Relaxed structures from a DFT study of B on Al's site at the Al core of the 30° Shockley partial in AlAs (F-43m)

They can include metastable forms and reference structures, such as a clean host or a free molecule. Learned potentials proposed many of the starting structures, and made any amorphous part.

The defect in the dipole's cell (Al287As288B), relaxed in r2SCAN:
576
Lattice="21.4726 -19.6914 0.9582 20.3661 19.6914 -0.876 0 0 16.0645" pbc="T T T"
As 12.513 9.414 -0.379
Al 14.843 10.236 -0.263
Al 28.782 10.27 -0.301
As 17.211 6.14 -0.206
As 24.191 6.144 -0.167
Al 19.533 6.955 -0.17
Al 26.495 6.976 -0.222
As 19.515 9.416 -0.186
As 26.475 9.427 -0.225
Al 21.837 10.236 -0.177
As 14.864 12.713 -0.248
Al 17.204 13.513 -0.161
Al 24.17 13.523 -0.169
As 21.95 2.861 -0.086
Al 17.266 3.677 -0.135
Al 24.25 3.69 -0.111
As 21.848 12.695 -0.144
As 17.258 15.979 -0.077
As 24.213 15.979 -0.092
Al 15.087 0.402 0.038
Al 22.087 0.406 0.039
Al 19.601 16.806 -0.045
As 12.785 -0.42 0.104
Al 26.935 -2.86 0.223
Al 12.937 -2.867 0.267
As 29.346 -6.952 0.38
As 31.694 -3.594 0.36
Al 10.696 -6.106 0.474
Al 31.67 -6.099 0.468
As 10.636 -3.65 0.481
As 8.405 -6.98 0.607
Al 6.175 -2.882 0.728
Al 34.053 -2.894 0.785
As 6.348 -0.423 0.865
Al 4.053 0.412 0.95
As 34.323 -0.43 1.127
As 41.207 -0.42 1.066
Al 38.917 0.423 1.107
As 4.25 2.874 1.206
Al 6.612 3.67 1.275
Al 34.6 3.789 1.443
As 6.658 6.142 1.37
As 34.597 6.219 1.499
Al 9.005 6.919 1.546
Al 32.269 0.662 1.578
As 32.277 3.036 1.64
Al 29.975 6.978 1.64
Al 11.344 10.251 1.606
As 11.402 2.788 1.665
As 13.696 6.12 1.708
As 29.955 9.426 1.671
Al 13.726 3.645 1.784
Al 27.709 3.707 1.817
As 20.708 6.138 1.845
As 27.671 6.154 1.774
Al 16.022 6.948 1.786
Al 23.021 6.959 1.839
As 16.013 9.419 1.759
As 22.997 9.414 1.827
Al 18.344 10.231 1.817
Al 25.311 10.239 1.791
As 18.361 12.696 1.848
As 25.311 12.69 1.828
As 18.458 2.863 1.89
As 25.427 2.86 1.898
Al 20.77 3.68 1.907
Al 20.691 13.516 1.87
Al 23.074 16.813 1.935
As 16.304 -0.417 2.046
As 23.306 -0.416 2.041
As 30.195 -0.41 2.038
Al 18.601 0.406 2.029
Al 25.615 0.41 2.008
As 20.741 15.978 1.953
Al 11.59 0.346 2.135
As 18.747 -16.812 2.198
Al 21.077 -15.986 2.166
As 21.144 -13.524 2.244
Al 21.15 -6.143 2.247
As 21.098 -3.685 2.176
Al 16.418 -2.872 2.189
Al 23.413 -2.873 2.183
Al 16.547 -12.672 2.299
Al 23.475 -12.707 2.256
As 16.541 -10.226 2.325
As 23.497 -10.243 2.282
Al 18.857 -9.412 2.281
Al 25.828 -9.436 2.327
As 18.834 -6.958 2.261
As 25.824 -6.967 2.298
Al 14.176 -6.149 2.33
As 14.12 -3.7 2.267
As 28.125 -3.681 2.276
Al 30.458 -2.873 2.328
Al 11.892 -9.419 2.435
As 11.867 -6.972 2.449
Al 28.152 -6.154 2.368
As 30.495 -10.284 2.465
As 32.834 -6.95 2.513
Al 7.258 -6.174 2.639
Al 9.563 -2.85 2.6
Al 35.177 -6.172 2.721
As 7.272 -3.735 2.718
As 35.225 -3.697 2.807
Al 37.582 -2.893 2.901
As 2.847 -0.411 2.944
Al 7.485 0.398 2.932
Al 0.547 0.416 3.007
As 37.751 -0.425 3.109
As 9.645 -0.53 3.247
Al 35.495 0.469 3.174
As 7.766 2.85 3.298
As 35.668 2.908 3.438
Al 33.445 7.015 3.528
Al 10.152 3.567 3.602
As 10.171 6.066 3.588
As 12.508 9.409 3.639
Al 31.088 3.799 3.678
As 31.125 6.223 3.663
Al 12.498 6.922 3.691
Al 28.79 10.231 3.701
As 14.952 2.842 3.823
As 28.848 2.892 3.846
As 17.209 6.139 3.809
As 24.196 6.137 3.843
Al 19.532 6.953 3.845
Al 26.5 6.967 3.79
As 19.512 9.413 3.827
As 26.476 9.415 3.786
Al 14.84 10.229 3.76
Al 21.833 10.233 3.837
As 14.861 12.704 3.786
Al 24.162 13.517 3.847
As 21.954 2.858 3.921
Al 17.266 3.677 3.878
Al 24.253 3.682 3.901
As 21.841 12.692 3.871
Al 17.2 13.51 3.859
As 24.197 15.974 3.928
As 19.809 -0.415 4.037
Al 22.11 0.403 4.031
Al 28.998 0.457 4.024
As 17.249 15.977 3.951
Al 19.591 16.806 3.974
As 12.897 -0.446 4.138
As 26.737 -0.428 4.066
Al 15.169 0.388 4.069
As 22.214 -16.814 4.167
Al 17.628 -15.971 4.225
Al 24.559 -15.996 4.177
As 17.61 -3.692 4.193
As 24.592 -3.696 4.215
Al 19.914 -2.87 4.17
As 17.675 -13.516 4.296
As 24.627 -13.531 4.264
Al 19.998 -12.698 4.261
Al 26.967 -12.727 4.331
As 26.993 -10.254 4.349
As 20.009 -10.239 4.287
Al 15.378 -9.418 4.342
Al 22.332 -9.425 4.287
As 15.355 -6.971 4.324
As 22.317 -6.965 4.264
Al 24.64 -6.159 4.292
Al 17.663 -6.146 4.267
Al 12.979 -2.895 4.298
Al 26.912 -2.885 4.255
As 13.066 -10.241 4.421
As 29.337 -6.964 4.403
As 31.684 -3.623 4.41
Al 29.329 -9.449 4.453
Al 10.735 -6.212 4.509
Al 31.666 -6.124 4.498
As 10.711 -3.785 4.545
As 8.416 -7.018 4.618
Al 6.152 -2.879 4.748
Al 34.042 -2.894 4.817
As 6.26 -0.415 4.915
Al 3.986 0.417 4.993
As 41.189 -0.418 5.082
As 34.293 -0.421 5.155
Al 38.894 0.422 5.153
As 4.233 2.876 5.231
Al 6.596 3.672 5.298
As 6.651 6.14 5.395
Al 34.59 3.781 5.486
As 34.592 6.213 5.525
Al 9.001 6.914 5.564
Al 11.342 10.245 5.626
Al 32.243 0.667 5.685
As 11.386 2.754 5.675
As 32.262 3.045 5.692
As 13.689 6.1 5.721
Al 29.957 6.998 5.7
As 29.95 9.434 5.701
Al 13.723 3.62 5.795
As 27.659 6.157 5.798
Al 16.017 6.935 5.802
As 16.011 9.406 5.777
As 22.995 9.407 5.84
Al 18.341 10.222 5.832
Al 25.309 10.225 5.804
As 25.301 12.673 5.839
As 18.471 2.862 5.9
As 25.408 2.857 5.921
Al 20.779 3.68 5.919
Al 27.686 3.712 5.861
As 20.712 6.136 5.857
Al 23.024 6.953 5.851
As 18.359 12.686 5.863
Al 20.686 13.509 5.886
Al 18.66 0.408 6.043
As 20.729 15.969 5.967
Al 23.055 16.808 5.952
As 16.384 -0.428 6.061
As 23.26 -0.425 6.067
As 30.164 -0.42 6.08
Al 11.602 0.308 6.11
Al 25.55 0.405 6.058
As 18.735 -16.813 6.225
Al 21.068 -15.987 6.187
As 21.086 -3.692 6.193
Al 16.457 -2.882 6.205
Al 23.398 -2.88 6.203
As 21.138 -13.526 6.263
Al 16.543 -12.677 6.32
Al 23.47 -12.71 6.274
As 16.536 -10.23 6.344
As 23.491 -10.246 6.3
Al 18.852 -9.416 6.299
Al 25.823 -9.441 6.349
As 18.828 -6.962 6.279
As 25.815 -6.973 6.318
Al 14.202 -6.176 6.348
Al 21.143 -6.149 6.265
As 14.17 -3.729 6.282
As 28.108 -3.689 6.303
Al 28.143 -6.162 6.391
Al 30.44 -2.884 6.372
As 30.493 -10.291 6.485
Al 11.912 -9.479 6.458
As 11.915 -7.055 6.467
As 32.831 -6.958 6.539
Al 7.251 -6.212 6.644
Al 9.563 -3.029 6.606
Al 35.167 -6.155 6.747
As 7.241 -3.772 6.729
As 35.199 -3.676 6.851
Al 37.56 -2.883 6.924
As 2.796 -0.418 6.972
Al 0.517 0.419 7.024
Al 7.342 0.399 6.991
As 37.679 -0.414 7.143
As 9.534 -0.629 7.222
Al 35.39 0.46 7.309
As 7.771 2.832 7.315
As 35.643 2.906 7.485
Al 10.168 3.561 7.622
As 10.171 6.058 7.602
Al 33.438 6.997 7.567
As 31.121 6.2 7.696
Al 12.501 6.917 7.704
As 12.509 9.403 7.654
Al 28.78 10.237 7.724
As 14.965 2.845 7.832
Al 31.091 3.765 7.767
As 17.215 6.137 7.822
Al 26.492 6.966 7.816
As 19.514 9.41 7.843
As 26.47 9.413 7.804
Al 14.839 10.228 7.774
As 14.862 12.703 7.799
As 21.95 2.857 7.943
As 28.834 2.889 7.868
Al 17.28 3.676 7.888
Al 24.248 3.684 7.928
As 24.189 6.137 7.863
Al 19.537 6.951 7.859
Al 21.835 10.228 7.852
As 21.839 12.685 7.886
Al 17.2 13.506 7.872
Al 24.159 13.508 7.861
As 24.181 15.963 7.939
Al 15.218 0.394 8.043
As 17.25 15.97 7.957
Al 19.586 16.802 7.987
As 12.965 -0.466 8.068
As 19.808 -0.417 8.077
As 26.715 -0.425 8.083
Al 22.101 0.403 8.07
Al 28.983 0.455 8.066
As 22.21 -16.813 8.184
Al 24.552 -15.99 8.2
As 17.619 -3.697 8.224
As 24.577 -3.699 8.234
Al 19.92 -2.873 8.196
Al 17.604 -15.976 8.253
As 17.667 -13.519 8.318
As 24.623 -13.527 8.283
Al 19.989 -12.7 8.28
As 20.003 -10.241 8.306
Al 22.326 -9.428 8.305
As 22.309 -6.968 8.283
Al 17.668 -6.15 8.292
Al 24.631 -6.161 8.312
Al 13.016 -2.921 8.291
Al 26.893 -2.881 8.278
Al 26.966 -12.734 8.359
As 26.993 -10.261 8.371
Al 15.378 -9.427 8.367
As 15.362 -6.979 8.354
As 29.336 -6.967 8.422
As 31.683 -3.615 8.436
As 13.07 -10.26 8.46
Al 29.328 -9.45 8.471
Al 10.758 -6.306 8.496
Al 31.661 -6.11 8.517
As 10.781 -3.902 8.502
As 8.412 -7.018 8.633
Al 6.128 -2.891 8.762
Al 34.029 -2.798 8.866
As 6.174 -0.428 8.966
Al 3.924 0.425 9.014
As 41.179 -0.422 9.094
Al 38.893 0.416 9.153
As 4.232 2.877 9.248
As 34.084 -0.337 9.267
Al 6.612 3.641 9.333
As 6.656 6.118 9.417
Al 34.532 3.766 9.535
As 34.587 6.205 9.56
Al 9.003 6.908 9.582
Al 11.344 10.245 9.639
As 11.44 2.795 9.688
As 32.241 2.973 9.738
As 13.706 6.126 9.735
Al 29.951 7.011 9.714
As 29.947 9.447 9.719
As 9.6 -0.636 9.807
Al 13.759 3.658 9.807
As 27.657 6.158 9.818
Al 16.032 6.948 9.816
As 16.018 9.414 9.791
Al 18.347 10.226 9.848
Al 25.311 10.233 9.822
As 18.467 2.863 9.92
As 25.409 2.861 9.944
Al 20.776 3.68 9.94
Al 27.694 3.709 9.892
As 20.711 6.137 9.876
Al 23.023 6.956 9.872
As 22.997 9.411 9.858
As 18.361 12.689 9.879
As 25.309 12.683 9.853
Al 20.687 13.508 9.902
Al 11.803 0.365 10.041
As 20.726 15.968 9.982
Al 23.05 16.804 9.967
As 16.352 -0.421 10.088
As 23.263 -0.422 10.099
As 30.105 -0.422 10.059
Al 18.637 0.409 10.071
Al 25.557 0.408 10.086
As 18.742 -16.818 10.233
Al 21.066 -15.984 10.201
As 21.087 -3.691 10.221
Al 16.454 -2.875 10.226
Al 23.398 -2.877 10.228
As 21.136 -13.524 10.279
Al 16.533 -12.68 10.343
Al 23.466 -12.707 10.292
As 23.488 -10.246 10.317
Al 18.85 -9.416 10.321
As 18.829 -6.962 10.305
As 25.809 -6.978 10.334
Al 21.143 -6.148 10.287
As 14.166 -3.719 10.307
As 28.089 -3.7 10.316
As 16.535 -10.231 10.37
Al 25.819 -9.442 10.366
Al 14.197 -6.169 10.368
Al 28.135 -6.164 10.404
Al 30.4 -2.844 10.366
As 30.494 -10.294 10.5
Al 11.91 -9.471 10.49
As 11.911 -7.045 10.503
As 32.838 -6.959 10.547
Al 9.597 -3.023 10.457
Al 7.258 -6.191 10.659
As 7.267 -3.747 10.73
Al 32.167 0.69 10.676
Al 35.172 -6.147 10.757
As 35.218 -3.67 10.85
Al 37.581 -2.892 10.936
Al 7.546 0.328 10.931
As 2.763 -0.423 10.989
Al 0.496 0.423 11.041
As 37.755 -0.435 11.159
Al 35.469 0.395 11.231
As 7.83 2.783 11.328
As 35.687 2.861 11.464
Al 10.2 3.565 11.645
As 10.182 6.062 11.616
Al 33.432 7.024 11.584
Al 31.127 3.837 11.735
As 31.111 6.259 11.721
Al 12.508 6.926 11.721
As 12.513 9.41 11.67
Al 28.782 10.253 11.742
As 17.216 6.141 11.841
Al 26.495 6.975 11.831
As 26.473 9.423 11.822
Al 14.844 10.23 11.788
As 14.869 12.703 11.806
As 14.961 2.857 11.854
As 28.874 2.884 11.875
Al 17.277 3.68 11.909
Al 24.247 3.686 11.946
As 24.191 6.141 11.882
Al 19.537 6.954 11.877
As 19.516 9.414 11.86
Al 21.837 10.233 11.869
As 21.844 12.691 11.901
Al 17.206 13.507 11.89
Al 24.164 13.517 11.875
As 24.198 15.971 11.946
As 21.947 2.86 11.964
As 17.261 15.969 11.978
Al 19.597 16.803 12.008
As 12.881 -0.437 12.119
As 19.792 -0.413 12.104
As 26.712 -0.416 12.122
Al 15.157 0.401 12.065
Al 22.092 0.406 12.095
Al 28.995 0.419 12.063
As 22.208 -16.81 12.198
Al 24.552 -15.987 12.217
As 17.607 -3.688 12.25
Al 19.911 -2.869 12.218
Al 17.618 -15.979 12.257
As 17.674 -13.523 12.332
As 24.625 -13.523 12.298
Al 19.993 -12.698 12.297
As 20.007 -10.24 12.324
Al 22.329 -9.424 12.324
As 22.315 -6.965 12.303
Al 24.638 -6.154 12.329
Al 17.661 -6.142 12.313
As 24.586 -3.694 12.256
Al 12.982 -2.891 12.297
Al 26.902 -2.866 12.294
Al 26.97 -12.732 12.372
As 26.997 -10.257 12.383
Al 15.376 -9.412 12.388
As 15.353 -6.963 12.38
As 29.344 -6.958 12.431
As 31.696 -3.613 12.405
As 13.066 -10.231 12.496
Al 29.331 -9.444 12.485
Al 10.736 -6.204 12.498
Al 31.67 -6.106 12.52
As 10.717 -3.775 12.488
As 8.414 -6.999 12.648
Al 6.149 -2.871 12.772
Al 34.022 -2.779 12.829
As 6.229 -0.412 12.899
B 32.273 0.711 12.921
Al 3.963 0.42 12.982
As 41.206 -0.424 13.132
As 34.12 -0.29 13.222
Al 38.923 0.42 13.176
As 4.246 2.873 13.251
Al 6.631 3.627 13.329
As 6.664 6.11 13.419
Al 34.546 3.717 13.473
As 32.298 2.752 13.59
As 34.578 6.167 13.553
Al 9.007 6.911 13.593
As 11.434 2.804 13.716
Al 29.952 7.031 13.736
As 29.944 9.468 13.746
Al 11.346 10.251 13.654
As 9.454 -0.556 13.779
Al 13.747 3.661 13.83
As 13.705 6.131 13.754
As 27.662 6.164 13.833
Al 16.031 6.952 13.834
As 16.021 9.419 13.807
Al 25.311 10.239 13.84
As 30.525 -0.244 13.922
As 18.459 2.865 13.941
Al 27.707 3.711 13.865
As 20.709 6.138 13.895
Al 23.022 6.959 13.888
As 22.997 9.414 13.876
Al 18.35 10.23 13.866
As 18.368 12.692 13.897
As 25.308 12.689 13.87
Al 20.696 13.514 13.919
As 25.419 2.866 13.959
Al 20.77 3.68 13.959
As 20.747 15.974 14
Al 23.078 16.81 13.981
As 16.297 -0.41 14.114
As 23.266 -0.419 14.121
Al 11.635 0.352 14.092
Al 18.599 0.409 14.091
Al 25.561 0.412 14.106
As 18.75 -16.812 14.249
Al 21.074 -15.981 14.219
As 21.088 -3.69 14.237
Al 16.422 -2.865 14.245
Al 23.401 -2.875 14.243
As 21.147 -13.52 14.295
Al 16.525 -12.696 14.35
Al 23.476 -12.699 14.308
As 23.504 -10.233 14.332
Al 18.847 -9.42 14.335
As 18.827 -6.964 14.319
As 25.844 -6.945 14.346
Al 21.143 -6.147 14.302
As 14.124 -3.688 14.328
As 28.174 -3.624 14.317
Al 30.504 -2.726 14.326
As 16.531 -10.242 14.381
Al 25.836 -9.419 14.377
Al 14.176 -6.139 14.387
Al 28.176 -6.112 14.412
As 30.497 -10.291 14.512
Al 11.891 -9.405 14.508
As 11.87 -6.96 14.527
Al 9.545 -2.856 14.476
As 32.838 -6.95 14.559
Al 7.255 -6.178 14.674
As 7.264 -3.741 14.742
Al 35.174 -6.146 14.754
As 35.218 -3.663 14.824
Al 37.579 -2.88 14.943
Al 7.54 0.368 14.91
As 2.845 -0.417 15.006
Al 0.556 0.418 15.064
As 37.722 -0.415 15.15
Al 35.446 0.474 15.184
As 7.806 2.816 15.354
As 35.67 2.909 15.475
Al 31.16 3.688 15.607
As 10.179 6.073 15.634
Al 33.437 7.011 15.568
Al 10.18 3.579 15.655
As 31.147 6.147 15.678
Al 12.506 6.929 15.739
Al 29.157 0.463 15.922
As 14.948 2.857 15.874
As 28.879 2.893 15.874
As 19.786 -0.414 16.108
As 26.843 -0.403 16.081
As 22.223 -16.811 16.213
Al 24.566 -15.992 16.224
Al 19.904 -2.869 16.228
Al 17.623 -15.97 16.27
As 17.677 -13.515 16.343
As 24.632 -13.527 16.312
Al 19.998 -12.695 16.309
As 20.014 -10.236 16.337
Al 22.337 -9.419 16.336
As 22.327 -6.958 16.313
Al 17.656 -6.143 16.322
Al 24.651 -6.145 16.338
As 17.598 -3.688 16.256
As 24.612 -3.681 16.262
Al 26.975 -12.728 16.373
As 27 -10.253 16.392
Al 15.372 -9.414 16.393
As 15.346 -6.964 16.383
As 13.06 -10.237 16.485
Al 29.334 -9.441 16.496
